Simulation summary

perovskite SrTiO$_3$ with 1 Zn and 2 Ta both substituting for Ti per 4 formula units, most favorable arrangement found, cell and ions relaxed, space group P1, referred to pseudo-cubic axes a ≤ b ≤ c; PBEsol on r²SCAN+rVV10 geometries (remark: this method missed its lab check); optical permittivity along a 5.14; optical permittivity along b 5.14; optical permittivity along c 5.17
perovskite SrTiO3 with 2 Y for Sr and 2 Al for Ti in 8 formula units, one quasi-random cell, stress-free, space group P1, pseudocubic axes a ≤ b ≤ c; PBEsol on r²SCAN+rVV10 geometries (remark: this method missed its lab check); optical permittivity along a 5.65; optical permittivity along b 5.59; optical permittivity along c 5.59
Ti-site-substituted CaTiO$_3$ in the perovskite structure (6 Sn per 8 f.u.), single stress-free SQS cell, P21, axes a$_{pc}$ ≤ b$_{pc}$ ≤ c$_{pc}$; LDA (remark: the same calculation in PBEsol on the r2SCAN+rVV10 structure missed its lab check); optical permittivity along a 4.60; optical permittivity along b 4.64; optical permittivity along c 4.61
LaErO$_3$ with the perovskite structure, Pnma, stress-free, axes a$_{pc}$ ≤ b$_{pc}$ ≤ c$_{pc}$; LDA (remark: the same calculation in PBEsol on the r2SCAN+rVV10 structure missed its lab check); optical permittivity along a 4.77; optical permittivity along b 4.77; optical permittivity along c 4.52
rutile TiO2 with 1 Zr for Ti in 8 formula units, stress-free, space group C2/m, the ideal rutile cell's axes a ≤ b; LDA (remark: the same calculation in PBEsol on the r2SCAN+rVV10 structure missed its lab check); optical permittivity along a 6.93; optical permittivity along b 6.93; optical permittivity along c 8.22
rutile-structured TiO$_2$ with Gd-for-Ti and F-for-O substitutions (1 and 1, respectively, per 8-f.u. supercell), stress-free P1 cell, most stable atomic arrangement found, axes from the ideal rutile unit cell (a ≤ b); PBEsol on r²SCAN+rVV10 geometries (remark: this method missed its lab check); optical permittivity along a 6.02; optical permittivity along b 6.03; optical permittivity along c 6.87
rutile TiO$_2$ supercell (8 formula units) with 7 Sn substituting for Ti, one quasi-random cell, stress-free, space group Immm, the ideal rutile cell's axes a ≤ b; LDA (remark: the same calculation in PBEsol on the r2SCAN+rVV10 structure missed its lab check); optical permittivity along a 4.62; optical permittivity along b 4.62; optical permittivity along c 5.13
PbTiO$_3$ with the perovskite structure, biaxially strained (001) film, ε = +3%, Amm2 structure, pseudocubic axes a$_{pc}$ ≤ b$_{pc}$; LDA (remark: the same calculation in PBEsol on the r2SCAN+rVV10 structure missed its lab check; functionals give different space groups); optical permittivity along a 7.11; optical permittivity along b 7.11; optical permittivity along c 7.60
rs-MgO (16-f.u. supercell, 1 Mg replaced with Be), (001) film clamped to the lattice of VN, space group Cm, pseudocubic axes a ≤ b; GGA-PBEsol (remark: the same calculation in PBEsol on the r2SCAN+rVV10 structure missed its lab check); optical permittivity along a 3.13; optical permittivity along b 3.13; optical permittivity along c 3.23
rutile-structured TiO$_2$, (101) film coherently strained to WO$_2$, space group P1, axes of the ideal rutile cell; GGA-PBEsol (remark: the same calculation in PBEsol on the r2SCAN+rVV10 structure missed its lab check); optical permittivity along a 5.98; optical permittivity along b 6.24; optical permittivity along c 8.13
RP Ba$_3$Sn$_2$O$_7$, unstressed I4/mmm phase, ideal Ruddlesden-Popper setting with a ≤ b; PBEsol on r²SCAN+rVV10 geometries (remark: this method missed its lab check); optical permittivity along a 4.55; optical permittivity along b 4.55; optical permittivity along c 4.60
rutile TiO2, (001) film clamped to the lattice of IrO2, space group P42/mnm, the ideal rutile cell's axes a ≤ b; PBEsol on r²SCAN+rVV10 geometries (remark: this method missed its lab check); optical permittivity along a 7.64; optical permittivity along b 7.64; optical permittivity along c 8.68
rutile TiO$_2$ with 1 Ti replaced by Zn and 1 oxygen vacancy in a supercell of 8 formula units, energetically most favorable arrangement found, stress-free monoclinic cell (Cm), referred to ideal rutile axes with a ≤ b; GGA-PBEsol (remark: the same calculation in PBEsol on the r2SCAN+rVV10 structure missed its lab check); optical permittivity along a 6.26; optical permittivity along b 6.26; optical permittivity along c 7.06
GdScO$_3$ with the perovskite structure, (001)-oriented film under +1% biaxial strain, space group P21/m, pseudocubic setting with a ≤ b; PBEsol on r²SCAN+rVV10 geometries (remark: this method missed its lab check); optical permittivity along a 4.92; optical permittivity along b 4.67; optical permittivity along c 4.93
SrZrO$_3$ with the perovskite structure, P21/c film in (111) orientation, strained +2% along both in-plane directions, a ≤ b ≤ c in the pseudocubic basis; PBEsol on r²SCAN+rVV10 geometries (remark: this method missed its lab check); optical permittivity along a 4.68; optical permittivity along b 4.68; optical permittivity along c 4.66
anatase cell of 16 TiO$_2$ units in which erbium replaces 2 of the titanium atoms and 1 oxygen atom is missing, lowest-energy configuration found, zero stress, space group P1, axes of the ideal anatase cell with a ≤ b; PBEsol on r²SCAN+rVV10 geometries (remark: this method missed its lab check; the anatase cell is probably only metastable); optical permittivity along a 5.90; optical permittivity along b 6.17; optical permittivity along c 5.62
rutile TiO$_2$ supercell (8 formula units) with 1 Sn substituting for Ti, (001) film at -2% biaxial strain, space group Immm, the ideal rutile cell's axes a ≤ b; PBEsol on r²SCAN+rVV10 geometries (remark: this method missed its lab check; functionals give different space groups); optical permittivity along a 7.05; optical permittivity along b 7.05; optical permittivity along c 8.05
anatase TiO$_2$ supercell of 8 formula units with 2 Sc substituting for Ti and 2 F for O, lowest-energy arrangement identified, zero stress, space group C2/m, ideal anatase cell setting with a ≤ b; PBEsol on r²SCAN+rVV10 geometries (remark: this method missed its lab check); optical permittivity along a 5.30; optical permittivity along b 5.79; optical permittivity along c 4.88
rutile TiO2 with 2 Ga for Ti and 1 O vacancy in 8 formula units, lowest arrangement found, (101) film clamped to the lattice of MoO2, space group P1, the ideal rutile cell's axes; LDA (remark: the same calculation in PBEsol on the r2SCAN+rVV10 structure missed its lab check; for one orientation of the dopants); optical permittivity along a 5.56; optical permittivity along b 5.97; optical permittivity along c 6.84
perovskite SrTiO$_3$ with 2 substitutional Ta_Ti and 1 V_Sr in 4 formula units, most favorable arrangement found, cell and ions relaxed, space group C2, referred to pseudo-cubic axes a ≤ b ≤ c; LDA (remark: the same calculation in PBEsol on the r2SCAN+rVV10 structure missed its lab check); optical permittivity along a 5.84; optical permittivity along b 5.83; optical permittivity along c 5.82
La/Al co-doped SrTiO$_3$ perovskite (6 La replacing Sr and 6 Al replacing Ti per 8 f.u.), one quasi-random cell, stress-free, space group Ama2, pseudocubic axes a ≤ b ≤ c; LDA (remark: the same calculation in PBEsol on the r2SCAN+rVV10 structure missed its lab check); optical permittivity along a 5.01; optical permittivity along b 4.98; optical permittivity along c 4.98
(001)-stacked superlattice of perovskite-structured SrTiO$_3$ and BaZrO$_3$, 2 and 2 cation planes in turn, stress-free, space group Pc, pseudocubic axes a ≤ b; LDA (remark: the same calculation in PBEsol on the r2SCAN+rVV10 structure missed its lab check); optical permittivity along a 5.13; optical permittivity along b 5.13; optical permittivity along c 5.38
LaAlO$_3$ with the perovskite structure, (001) film at +2% biaxial strain, space group Imma, pseudocubic axes a ≤ b; GGA-PBEsol (remark: the same calculation in PBEsol on the r2SCAN+rVV10 structure missed its lab check); optical permittivity along a 4.81; optical permittivity along b 4.81; optical permittivity along c 4.67
(Ga, Sb) co-doped rutile TiO$_2$ with 4 Ga and 4 Sb on Ti sites in 8 formula units, most favorable arrangement found, cell and ions relaxed, space group P-421m, axes referred to ideal rutile, a ≤ b; GGA-PBEsol (remark: the same calculation in PBEsol on the r2SCAN+rVV10 structure missed its lab check; the gap is narrow, which makes responses unsure); optical permittivity along a 4.59; optical permittivity along b 4.59; optical permittivity along c 4.89
rutile TiO2 with 2 Ga for Ti and 1 O vacancy in 8 formula units, lowest arrangement found, stress-free, space group P1, the ideal rutile cell's axes a ≤ b; GGA-PBEsol (remark: the same calculation in PBEsol on the r2SCAN+rVV10 structure missed its lab check); optical permittivity along a 5.97; optical permittivity along b 6.06; optical permittivity along c 6.95
rutile-structured TiO$_2$, (111) epilayer with 0% strain along both in-plane directions, space group P42/mnm, axes as in undistorted rutile, ordered a ≤ b; LDA (remark: the same calculation in PBEsol on the r2SCAN+rVV10 structure missed its lab check); optical permittivity along a 7.44; optical permittivity along b 7.44; optical permittivity along c 8.87
anatase TiO2 with 1 Zn for Ti and 2 Sb for Ti in 8 formula units, lowest arrangement found, stress-free, space group P2, the ideal anatase cell's axes a ≤ b; PBEsol on r²SCAN+rVV10 geometries (remark: this method missed its lab check); optical permittivity along a 5.61; optical permittivity along b 5.61; optical permittivity along c 5.31
SrTiO$_3$ with the perovskite structure, (001) film at +3% biaxial strain, space group Ima2, pseudocubic axes a ≤ b; LDA (remark: the same calculation in PBEsol on the r2SCAN+rVV10 structure missed its lab check); optical permittivity along a 5.59; optical permittivity along b 5.59; optical permittivity along c 6.02
anatase TiO$_2$ co-doped with 1 Ca and 2 Ta on Ti sites per 16 formula units, lowest-energy configuration found, zero stress, space group P1, axes of the ideal anatase cell with a ≤ b; GGA-PBEsol (remark: the same calculation in PBEsol on the r2SCAN+rVV10 structure missed its lab check); optical permittivity along a 6.35; optical permittivity along b 6.29; optical permittivity along c 5.75
rutile TiO$_2$ supercell (8 formula units) with 4 Te substituting for Ti, one special quasirandom structure, relaxed to zero stress, P1, a ≤ b in the ideal rutile setting; LDA (remark: the same calculation in PBEsol on the r2SCAN+rVV10 structure missed its lab check; functionals give different forms of the rutile cell); optical permittivity along a 6.51; optical permittivity along b 6.56; optical permittivity along c 8.39
Ruddlesden-Popper Sr2ZrO4, stress-free, space group P42/ncm, the ideal Ruddlesden-Popper cell's axes a ≤ b; LDA (remark: the same calculation in PBEsol on the r2SCAN+rVV10 structure missed its lab check); optical permittivity along a 4.23; optical permittivity along b 4.23; optical permittivity along c 4.18
Sr-site-substituted SrTiO$_3$ in the perovskite structure (3 Ba per 4 f.u.), lowest arrangement found, (001) film at -2% biaxial strain, space group P4mm, pseudocubic axes a ≤ b; PBEsol on r²SCAN+rVV10 geometries (remark: this method missed its lab check; for one orientation of the dopants); optical permittivity along a 6.30; optical permittivity along b 6.30; optical permittivity along c 5.46